First-principles data

1. SrIrCuAl5 (space group Imm2): DFT-r2SCAN 450 nm reflectance 56 %, 550 nm reflectance 58 %, 633 nm reflectance 61 %, 650 nm reflectance 61 %
2. Er (space group P63/mmc): DFT-r2SCAN 450 nm reflectance 53 %, 550 nm reflectance 54 %, 633 nm reflectance 50 %, 650 nm reflectance 51 %